First-principles data

scalar-relativistic r²SCAN run on pair of neutral Ti and Br atoms in vacuum, lowest electronic state found, relative to the separate atoms (remark: not checked against measurements) finished: potential energy of interaction with the atoms 0.25 Å apart = 8270.3 eV, potential energy of interaction with the atoms 0.3 Å apart = 5400.2 eV, potential energy of interaction with the atoms 0.35 Å apart = 3740.9 eV, potential energy of interaction with the atoms 0.4 Å apart = 2613.3 eV, potential energy of interaction with the atoms 0.45 Å apart = 1827.5 eV, potential energy of interaction with the atoms 0.5 Å apart = 1316.5 eV
scalar-relativistic PBE0 run on pair of neutral Ar and As atoms in vacuum, lowest electronic state found, relative to the separate atoms (remark: not checked against measurements) finished: potential energy of interaction with the atoms 3 Å apart = 0.211 eV, potential energy of interaction with the atoms 3.25 Å apart = 0.090 eV, potential energy of interaction with the atoms 3.5 Å apart = 0.035 eV
scalar-relativistic LDA run on pair of neutral Ni and Hf atoms in vacuum, lowest electronic state found, relative to the separate atoms (remark: not checked against measurements; lacks spin-orbit coupling, which matters here) finished: potential energy of interaction with the atoms 1 Å apart = 126.4 eV, potential energy of interaction with the atoms 1.1 Å apart = 73.54 eV, potential energy of interaction with the atoms 1.2 Å apart = 41.90 eV, potential energy of interaction with the atoms 1.3 Å apart = 22.87 eV, potential energy of interaction with the atoms 1.4 Å apart = 11.38 eV, potential energy of interaction with the atoms 1.5 Å apart = 4.522 eV
scalar-relativistic Hartree-Fock run on pair of neutral Sc and Ti atoms in vacuum, lowest electronic state found, relative to the separate atoms (remark: not checked against measurements) finished: potential energy of interaction with the atoms 0.5 Å apart = 928.1 eV, potential energy of interaction with the atoms 0.6 Å apart = 544.5 eV, potential energy of interaction with the atoms 0.7 Å apart = 313.4 eV, potential energy of interaction with the atoms 0.8 Å apart = 186.6 eV, potential energy of interaction with the atoms 0.9 Å apart = 120.7 eV, potential energy of interaction with the atoms 1 Å apart = 79.47 eV
scalar-relativistic MP2 run on pair of neutral Ge and Mo atoms in vacuum, lowest electronic state found, relative to the separate atoms (remark: not checked against measurements) finished: potential energy of interaction with the atoms 0.45 Å apart = 2848.3 eV, potential energy of interaction with the atoms 0.5 Å apart = 2100.1 eV, potential energy of interaction with the atoms 0.6 Å apart = 1103.5 eV, potential energy of interaction with the atoms 0.7 Å apart = 618.7 eV, potential energy of interaction with the atoms 0.8 Å apart = 371.5 eV, potential energy of interaction with the atoms 0.9 Å apart = 233.3 eV
scalar-relativistic MP2 run on an isolated pair of neutral Mn and Ba atoms, lowest electronic state found, relative to the separate atoms (remark: not checked against measurements; less sure, as one determinant describes the pair poorly) finished: potential energy of interaction with the atoms 2.2 Å apart = 3.121 eV
scalar-relativistic r²SCAN run on pair of neutral He and Tl atoms in vacuum, lowest electronic state found, relative to the separate atoms (remark: not checked against measurements) finished: potential energy of interaction with the atoms 0.35 Å apart = 750.1 eV, potential energy of interaction with the atoms 0.4 Å apart = 531.5 eV, potential energy of interaction with the atoms 0.45 Å apart = 384.5 eV, potential energy of interaction with the atoms 0.5 Å apart = 283.9 eV
scalar-relativistic LDA run on pair of neutral P and Sb atoms in vacuum, lowest electronic state found, relative to the separate atoms (remark: not checked against measurements) finished: potential energy of interaction with the atoms 2.2 Å apart = -4.918 eV
scalar-relativistic MP2 run on pair of neutral S and Ag atoms in vacuum, lowest electronic state found, relative to the separate atoms (remark: not checked against measurements) finished: potential energy of interaction with the atoms 2 Å apart = -1.697 eV, potential energy of interaction with the atoms 2.2 Å apart = -2.173 eV
scalar-relativistic PBE0 run on pair of neutral Ta and Os atoms in vacuum, lowest electronic state found, relative to the separate atoms (remark: not checked against measurements; lacks spin-orbit coupling, which matters here) finished: potential energy of interaction with the atoms 1.8 Å apart = -3.029 eV, potential energy of interaction with the atoms 2 Å apart = -4.913 eV
scalar-relativistic CCSD(T) run on pair of neutral Ti and Rh atoms in vacuum, lowest electronic state found, relative to the separate atoms (remark: not checked against measurements; less sure, as one determinant describes the pair poorly) finished: potential energy of interaction with the atoms 1.4 Å apart = 8.510 eV, potential energy of interaction with the atoms 1.6 Å apart = -1.046 eV, potential energy of interaction with the atoms 1.8 Å apart = -3.653 eV
scalar-relativistic Hartree-Fock run on an isolated pair of neutral B and I atoms, lowest electronic state found, relative to the separate atoms (remark: not checked against measurements) finished: potential energy of interaction with the atoms 1.8 Å apart = -0.929 eV, potential energy of interaction with the atoms 2 Å apart = -2.039 eV